optB88-vdW run on VAg6In [P4/mmm] (remark: not the ground state) finished: net moment = 0.40 μB per atom
HSE06 hybrid DFT run on orthorhombic AuHfIr [Cmcm, orthorhombic] finished: calculated band gap = 0.00 eV
r2SCAN meta-GGA run on rhombohedral Lu6O12Ta [R-3, rhombohedral], (0001) in-plane biaxial strain of -3%, no out-of-plane cell relaxation finished: mean distance to the nearest neighbour = 2.059 Å, shortest distance from Lu to its first shell of neighbours = 2.108 Å, longest distance from Lu to its first shell of neighbours = 2.463 Å
DFT (PBEsol) run on trigonal Ag2Al6CoRu [P3m1, trigonal], at the lattice parameters of RuCoCu2Al6 finished: elastic constant C33 = 360.2 GPa, elastic constant C44 = 76.95 GPa, Poisson's ratio (Hill average) = 0.303, longitudinal speed of sound in a polycrystal = 6.892 km/s, transverse speed of sound in a polycrystal = 3.666 km/s, elastic Debye temperature = 500.9 K
r2SCAN meta-GGA run on ZrNi6Zn [P-6m2] finished: energy of formation = -0.20 eV per atom
RPA@r2SCAN run on La2Co2Si [R-3m] finished: energy of formation = -0.24 eV per atom
DSH run on monoclinic C2Cu2N2OS [Pm, monoclinic] finished: calculated smallest direct gap = 4.617 eV
HSE12 run on tetragonal As4CaCo4La [P4/mmm, tetragonal] (remark: doubtful) finished: volume = 18.6 Å³ per atom